FeBr2 (space group P4_2/mnm); PBE (remark: not the ground state); spin polarisation near the Fermi level -100 %; largest spin moment on one atom 3.489 μB [observed: FeBr2 (hexagonal, P-3m1): ordered moment 4.4 μB (for Fe, neutron diffraction)]